- GeLa6Sb2Se3 [C2/m]: r2SCAN+rVV10 La 5d electron count per atom (filled states) 2.0, La 4f electron count per atom (filled states) 0.2, centre of gravity of the occupied La 4f states with respect to the Fermi energy -2.04 eV, Ge 4s electron count per atom (filled states) 1.4, centre of gravity of the occupied Ge 4s states with respect to the Fermi energy -7.60 eV, Ge 4p electron count per atom (filled states) 3.0